First-principles data

Compound & Space group & Case & Theory & Remark & Effective mass of electrons [m_e] \\
\hline
trigonal ordered Cd$_{0.625}$Hg$_{0.375}$S & P3m1 & +1.6% biaxial strain in the (11-20) plane & DFT (r2SCAN) & - & 0.09 \\
trigonal Cu$_{3}$VO$_{4}$ & P$\bar{3}$m1 & - & r2SCAN+D3(BJ) & doubtful & 5.28 \\
monoclinic Sn$_{4}$H$_{8}$N$_{2}$S$_{2}$ & C2/c & +1% biaxial strain in the (001) plane & r2SCAN+rVV10 & - & 0.66 \\
CSe2 & Cmce & - & HISS & - & 1.39 \\
Sc2S3 & Fddd & -1.6% uniaxial strain along [001] & DFT (r2SCAN) & doubtful & 0.47 \\
Ba2CdN2 & I4/mmm & +1% uniaxial strain along [110], other dimensions held & DFT-PBEsol & doubtful & 0.82 \\
SrMnWO6 & P312 & - & r2SCAN+rVV10 & - & 2.79 \\
CO2 & Pa-3 & at 2 GPa & rVV10 & - & 0.73 \\
Ca3SnF2 & Cmcm & at 1 GPa & DFT (r2SCAN) & doubtful & 0.67 \\
orthorhombic SrYAgSe$_{3}$ & Cmcm & - & DFT (LDA) & - & 0.68 \\
tetragonal ordered Sr$_{0.5}$Ca$_{0.5}$Cu$_{2}$O$_{2}$ & I$\bar{4}$m2 & +6.75% shear strain between [100] and [001] & DFT-PBEsol & - & 0.26 \\
Sr2Sc2O5 & P4/mmm & -1% uniaxial strain along [100] & hybrid DFT (HSE06) & - & 0.75 \\
monoclinic Al$_{2}$Ti$_{2}$O$_{7}$ & C2/c & at 6 GPa & DFT (r2SCAN) & - & 2.33 \\
trigonal Mg$_{2}$Hg$_{3}$ZnS$_{6}$ & P3m1 & at 0.5 GPa & mBJ & - & 0.24 \\
trigonal ordered Mg$_{0.5}$Cd$_{0.5}$S & P3m1 & on the lattice of MgZnS2 & HSEsol & - & 0.23 \\
tetragonal AgAuZnSiS$_{4}$ & I$\bar{4}$ & +1% biaxial strain in the (001) plane & DFT (r2SCAN) & - & 0.20 \\
tetragonal Ba$_{2}$Mg$_{2}$Sb$_{2}$O & I4/mmm & - & DFT (r2SCAN) & - & 0.14 \\
W2MoSe4Te2 & P3m1 & - & DFT (LDA) & - & 0.46 \\
RbAlP & C2/m & -0.8% uniaxial strain along [010] & GLLB-SC & - & 0.54 \\
Ga2Al2PAs3 & P3m1 & - & SCAN & doubtful & 0.32 \\
triclinic C$_{14}$H$_{14}$N$_{4}$O$_{6}$ & P$\bar{1}$ & -2.4% uniaxial strain along [010] & r2SCAN+D3(BJ) & - & 4.23 \\
cubic Mg$_{6}$SnO$_{8}$ & Fm$\bar{3}$m & +1.5% biaxial strain in the (001) plane, other dimensions held & DFT (r2SCAN) & - & 0.35 \\
monoclinic ordered In$_{0.75}$Ga$_{0.25}$S & Cm & -2% biaxial strain in the (100) plane & r2SCAN+D3(BJ) & - & 0.21 \\
monoclinic ordered PbMg$_{0.5}$Zn$_{0.5}$Se$_{2}$ & Pm & on the lattice of Pb2CdZnSe4 & DFT (r2SCAN) & - & 0.57 \\